orthorhombic K2CuI [#63] by DFT (r2SCAN) -> density 2.818 g/cm³, average distance from each atom to its closest neighbor 3.135 Å, cell length a 5.086 Å, unit-cell parameter b 27.11 Å, unit-cell parameter c 4.592 Å, average of the 6 shortest interatomic distances from the I site 3.473 Å
trigonal BaScMg2In2 [#164] by DFT (r2SCAN) -> density 4.395 g/cm³, average distance from each atom to its closest neighbor 3.061 Å, cell length a 4.925 Å, unit-cell parameter c 8.285 Å, average of the 12 shortest interatomic distances from the Sc site 3.235 Å
BSbO4 [F-43m] by DFT (r2SCAN) -> density 2.999 g/cm³, average distance from each atom to its closest neighbor 1.517 Å, cell length a 7.579 Å, average of the 4 shortest interatomic distances from the Sb site 1.826 Å
trigonal RbKCu2Se2 [#164] by DFT (r2SCAN) -> density 4.518 g/cm³, average distance from each atom to its closest neighbor 2.762 Å, cell length a 4.172 Å, unit-cell parameter c 9.985 Å, average of the 3 shortest interatomic distances from the Cu site 2.409 Å
rhombohedral CsNaS [#166] by DFT (r2SCAN) -> density 3.011 g/cm³, average distance from each atom to its closest neighbor 2.934 Å, cell length a 4.951 Å, unit-cell parameter c 29.30 Å, average of the 4 shortest interatomic distances from the Na site 2.947 Å
Heusler TiCo2Al [#225], uniaxial strain ∥ [110]: +2% by DFT (r2SCAN) -> density 6.490 g/cm³, average distance from each atom to its closest neighbor 2.502 Å, d_min(Co–first shell) 2.502 Å, distance from Co to its farthest first-shell neighbor 2.540 Å, mean ε_trans -0.426 %
orthorhombic Cs2Rb2AuIBr2 [#65] by DFT (r2SCAN) -> density 3.989 g/cm³, average distance from each atom to its closest neighbor 3.585 Å, cell length a 10.29 Å, unit-cell parameter b 14.50 Å, unit-cell parameter c 5.139 Å, mean nearest-neighbour (NN) distance of bromine for a coordination number of 6 3.633 Å
Y2Mn4SnSi3 [Amm2] by DFT (r2SCAN) -> density 5.848 g/cm³, average distance from each atom to its closest neighbor 2.536 Å, cell length a 5.625 Å, unit-cell parameter b 5.590 Å, unit-cell parameter c 10.85 Å, mean nearest-neighbour (NN) distance of silicon for a coordination number of 5 2.428 Å
tetragonal dizinc stannate [#121] by DFT (r2SCAN) -> density 5.223 g/cm³, average distance from each atom to its closest neighbor 1.964 Å, cell length a 4.577 Å, unit-cell parameter c 9.516 Å, average of the 4 shortest interatomic distances from the Sn site 1.963 Å; vs lab value: Zn2SnO4 (spinel, Fd-3m): density 6.393 g/cm³ (X-ray density)
BaPtAu4 [Cmmm] by DFT (r2SCAN) -> density 14.41 g/cm³, average distance from each atom to its closest neighbor 2.866 Å, cell length a 5.809 Å, unit-cell parameter b 9.849 Å, unit-cell parameter c 4.513 Å, mean nearest-neighbour (NN) distance of platinum for a coordination number of 6 2.784 Å
tetragonal ZrTiZn2Si4 [#99] by DFT (r2SCAN) -> density 5.280 g/cm³, average distance from each atom to its closest neighbor 2.598 Å, cell length a 3.684 Å, unit-cell parameter c 8.858 Å, average of the 12 shortest interatomic distances from the Zn site 2.729 Å
cubic Sr2LuBiO6 [#225] by DFT (r2SCAN) -> density 7.309 g/cm³, average distance from each atom to its closest neighbor 2.255 Å, cell length a 8.413 Å, mean nearest-neighbour (NN) distance of strontium for a coordination number of 12 2.975 Å
trigonal TiNbSnC [#164] by DFT (r2SCAN) -> density 7.316 g/cm³, average distance from each atom to its closest neighbor 2.367 Å, cell length a 3.211 Å, unit-cell parameter c 13.80 Å, average of the 12 shortest interatomic distances from the Sn site 3.090 Å
tetragonal Sc2Y [#139] by DFT (r2SCAN) -> density 3.580 g/cm³, average distance from each atom to its closest neighbor 3.304 Å, cell length a 3.441 Å, unit-cell parameter c 14.01 Å, average of the 12 shortest interatomic distances from the Sc site 3.373 Å
LiCu2VS3Se [Cm] by hybrid DFT (HSE06) -> density 3.297 g/cm³, average distance from each atom to its closest neighbor 2.249 Å, cell length a 7.666 Å, unit-cell parameter b 7.823 Å, unit-cell parameter c 6.053 Å, β (conventional cell) 92.04 degrees
trigonal YIn2S3 [#164] by DFT (PBEsol) -> density 4.859 g/cm³, average distance from each atom to its closest neighbor 2.767 Å, cell length a 3.934 Å, unit-cell parameter c 10.57 Å, average of the 6 shortest interatomic distances from the In site 2.961 Å